DFT results

compound	space group	method	mean atomic volume [Å^3/atom]
orthorhombic Mn2AsO2(PO4)	Pnma	r²SCAN+U	12.8